Computed values

silanol-terminated SiO$_{2}$ (α-cristobalite, (101) face) with 4.9 single ≡Si–OH sites per nm², Cl atom (in Cl4HOSi2; bonded to Si; one of 4 alike) of the adsorbed product of the step O-Si(SiCl3)Cl2* + H2O → O-Si(SiCl3)Cl(OH)* + HCl (earlier: Si2Cl6 binds at O-H and loses Cl as HCl; SiCl3 = trichlorosilyl), at a coverage of 0.61/nm² by PBEsol ΔSCF on r2SCAN+rVV10 geometries (remark: its lab check passed, but had no case like this; the product may have lower forms) -> Cl 2p3/2 BE (vs. E$_{vac}$ of the adsorbate-free surface, one-point calibration to experiment) 206.03 eV
adsorbate-free Rh(111), Cl atom (bonded to Al, and to Rh of the surface; one of 2 alike) of intact adsorbed AlCl3, at a coverage of 1.01/nm² by r2SCAN ΔSCF on r2SCAN+rVV10 geometries (remark: its lab check passed, but had no case like this; at best metastable, as a reacted form is lower) -> Fermi-referenced Cl 2p3/2 XPS binding energy calibrated to a single measured peak 198.52 eV
adsorbate-free Mo(110), Cl atom (bonded to 3 Mo of the surface) of the adsorbed product of the step SiH2Cl2 → SiH2Cl* + Cl*, at a coverage of 0.89/nm² by PBEsol ΔSCF on r2SCAN+rVV10 geometries (remark: its lab check passed, but had no case like this; the product may have lower forms) -> Fermi-referenced Cl 2p3/2 XPS binding energy calibrated to a single measured peak 199.45 eV
bare TiN(100), Cl atom (bonded to Ti of the surface) of reacted HCl (split into Cl (on Ti) and H (on Ti)), coverage 0.86 per nm² by PBEsol ΔSCF on r2SCAN+rVV10 geometries (remark: its lab check passed, but had no case like this; other products may be lower) -> Fermi-referenced Cl 2p3/2 XPS binding energy calibrated to a single measured peak 197.99 eV
bare alpha-Al$_{2}$O$_{3}$ (0001), Cl atom (in Cl2Hf; bonded to Hf, and to Al of the surface; one of 2 alike) of the adsorbed product of the step HfCl3* → HfCl2* + Cl* (earlier: HfCl4 dissociates at its bond to Cl), at a coverage of 0.73/nm² by r2SCAN ΔSCF on r2SCAN+rVV10 geometries (remark: its lab check passed, but had no case like this; the product may have lower forms) -> Cl 2p3/2 BE (vs. E$_{vac}$ of the adsorbate-free surface, one-point calibration to experiment) 205.13 eV
(2×1)-reconstructed Si(100) surface with each dimer atom capped by one Cl, surface Cl atom (bonded to Si; 0.2 Å below the adsorbate-free surface's top heavy atom) beside reacted Zr(NMe2)4 (split into C6H18ClN3Zr (with Cl from the slab, with no bond to the surface) and C2H6N (on Si)), at a coverage of 0.85/nm² by r2SCAN ΔSCF on r2SCAN+rVV10 geometries (remark: its lab check passed, but had no case like this; other products may be lower) -> Cl 2p3/2 BE (vs. E$_{vac}$ of the adsorbate-free surface, one-point calibration to experiment) 204.53 eV
bare r-SnO$_{2}$(110) (rutile phase), Cl atom (bonded to Sn of the surface) of the adsorbed product of the step MoO2Cl2 → MoO2Cl* + Cl*, at a coverage of 0.78/nm² by r2SCAN ΔSCF on r2SCAN+rVV10 geometries (remark: its lab check passed, but had no case like this; the product may have lower forms) -> Cl 2p3/2 BE (vs. E$_{vac}$ of the adsorbate-free surface, one-point calibration to experiment) 204.19 eV
clean a-InGaZnO$_{4}$ slab, Cl atom (bonded to Cl, and to Zn of the surface) of intact adsorbed Cl2, at a coverage of 0.86/nm² by r2SCAN ΔSCF on r2SCAN+rVV10 geometries (remark: its lab check passed, but had no case like this; one small patch, and a learned potential made the glass; partly dissociated, with a bond stretched by over 18%; at best metastable, as a reacted form is lower) -> Cl 2p3/2 BE (vs. E$_{vac}$ of the adsorbate-free surface, one-point calibration to experiment) 204.59 eV
O(2×2)/Ru(0001) surface with hcp-site O at 1/4 ML coverage, Cl atom (bonded to Si; one of 3 alike) of intact adsorbed Si2Cl6, at a coverage of 0.99/nm² by PBEsol ΔSCF on r2SCAN+rVV10 geometries (remark: its lab check passed, but had no case like this; at best metastable, as a reacted form is lower) -> Fermi-referenced Cl 2p3/2 XPS binding energy calibrated to a single measured peak 199.11 eV
bare Al(111), Cl atom (in Cl2MoO2; bonded to Mo) of reacted MoO2Cl2 (split into ClMo (on Al), 2 × O (on Al) and Cl (on Al)), coverage 0.91 per nm² by r2SCAN ΔSCF on r2SCAN+rVV10 geometries (remark: its lab check passed, but had no case like this; other products may be lower) -> Fermi-referenced Cl 2p3/2 XPS binding energy calibrated to a single measured peak 198.16 eV
bare Cu(111), Cl atom (in Cl5Si2; bonded to Si; Cl-Si 2.07 Å) of reacted Si2Cl6 (split into Cl5Si2 (on Cu) and Cl (on Cu)), coverage 1.14 per nm² by r2SCAN ΔSCF on r2SCAN+rVV10 geometries (remark: its lab check passed, but had no case like this; other products may be lower) -> Fermi-referenced Cl 2p3/2 XPS binding energy calibrated to a single measured peak 199.66 eV
clean RuAl(110), Cl atom (bonded to Al and 2 Ru of the surface) of reacted TiCl4 (split into Cl3Ti (on Al and Ru) and Cl (on Al and Ru)), at a coverage of 1.00/nm² by RPBE ΔSCF on r2SCAN+rVV10 geometries (remark: its lab check passed, but had no case like this; other products may be lower) -> Fermi-referenced Cl 2p3/2 XPS binding energy calibrated to a single measured peak 198.89 eV
adsorbate-free (111) surface of CoSi$_{2}$ with Si/Co/Si as its top three atomic layers, Cl atom (bonded to Si and Co of the surface) of reacted BCl3 (split into BCl2 (on Co and Si) and Cl (on Co and Si)), at a coverage of 0.91/nm² by r2SCAN ΔSCF on r2SCAN+rVV10 geometries (remark: its lab check passed, but had no case like this; other products may be lower) -> Fermi-referenced Cl 2p3/2 XPS binding energy calibrated to a single measured peak 198.77 eV
bare (111) slab of bixbyite-phase In$_{2}$O$_{3}$, Cl atom (in Cl3Hf; bonded to Hf, and to In of the surface) of the adsorbed product of the step HfCl4 → HfCl3* + Cl*, at a coverage of 0.56/nm² by PBEsol ΔSCF on r2SCAN+rVV10 geometries (remark: its lab check passed, but had no case like this; the product may have lower forms) -> Cl 2p3/2 BE (vs. E$_{vac}$ of the adsorbate-free surface, one-point calibration to experiment) 203.58 eV
hydroxylated m-HfO$_{2}$($\bar{1}$11) slab with 2.3 singly coordinated and 2.3 bridge-bonded OH groups per nm² of surface, Cl atom (in Cl3Si; bonded to Si, and to Hf of the surface; one of 2 alike) of the adsorbed product of the step O-H* + SiCl4 → O-SiCl3* + HCl, at a coverage of 0.76/nm² by r2SCAN ΔSCF on r2SCAN+rVV10 geometries (remark: its lab check passed, but had no case like this; the product may have lower forms) -> Cl 2p3/2 BE (vs. E$_{vac}$ of the adsorbate-free surface, one-point calibration to experiment) 204.41 eV
adsorbate-free Ir(111), Cl atom (bonded to 3 Ir of the surface) of reacted BCl3 (split into BCl2 (on Ir) and Cl (on Ir)), at a coverage of 0.98/nm² by PBEsol ΔSCF on r2SCAN+rVV10 geometries (remark: its lab check passed, but had no case like this; other products may be lower) -> Fermi-referenced Cl 2p3/2 XPS binding energy calibrated to a single measured peak 198.88 eV
bare (010) surface of NiSi (space group Pnma, b < a and b < c), Cl atom (bonded to Si of the surface; one of 2 alike) of reacted SOCl2 (split into OS (on Ni and Si) and 2 × Cl (on Si)), at a coverage of 0.89/nm² by RPBE ΔSCF on r2SCAN+rVV10 geometries (remark: its lab check passed, but had no case like this; the thin slab distorts; the surface is metastable, as it has a lower form; other products may be lower) -> Fermi-referenced Cl 2p3/2 XPS binding energy calibrated to a single measured peak 198.44 eV
SiO$_{2}$-covered Si(001), added Cl atom (bonded to 1 Si at 2.02 Å; 4.0 Å into the amorphous SiO2 from the interface) at an O dangling bond (backed by one Si) with Cl in place of the O (charge 0; 4.0 Å into the amorphous SiO2 from the interface) in a stack by r2SCAN ΔSCF on HSE06 geometries (remark: atoms' shifts narrowly missed their lab check; one small model of the interface) -> B.E. of the Cl 2p3/2 photoelectron line w.r.t. E$_{v}$ of Si, after calibration to one measured line 199.85 eV
Si$_{3}$N$_{4}$(10$\bar{1}$0) (β phase, NH$_{2}$: 4.5 nm⁻², NH: 4.5 nm⁻²), Cl atom (in Cl3Hf; bonded to Hf; accepting an H bond from N; one of 2 alike) of the adsorbed product of the step N-H* + HfCl4 → N-HfCl3* + HCl, at a coverage of 0.76/nm² by r2SCAN ΔSCF on r2SCAN+rVV10 geometries (remark: its lab check passed, but had no case like this; the product may have lower forms) -> Cl 2p3/2 BE (vs. E$_{vac}$ of the adsorbate-free surface, one-point calibration to experiment) 203.00 eV
unfunctionalized (10$\bar{1}$0) face of ZnO in the wurtzite structure, Cl atom (in ClMoO2; bonded to Mo, and to Zn of the surface) of the adsorbed product of the step MoO2Cl2 → MoO2Cl* + Cl*, at a coverage of 0.75/nm² by PBEsol ΔSCF on r2SCAN+rVV10 geometries (remark: its lab check passed, but had no case like this; the product may have lower forms) -> Cl 2p3/2 BE (vs. E$_{vac}$ of the adsorbate-free surface, one-point calibration to experiment) 204.30 eV
(001)-oriented anatase TiO$_{2}$ after surface hydroxylation (4.7 × 10¹⁴ terminal OH groups/cm²), Cl atom (in Cl3Ti; bonded to Ti, and to Ti of the surface) of the adsorbed product of the step O-H* + TiCl4 → O-TiCl3* + HCl, at a coverage of 0.78/nm² by HSE06 ΔSCF on r2SCAN+rVV10 geometries (remark: its lab check passed, but had no case like this; the real surface's full reconstruction is left out; the product may have lower forms) -> Cl 2p3/2 BE (vs. E$_{vac}$ of the adsorbate-free surface, one-point calibration to experiment) 204.30 eV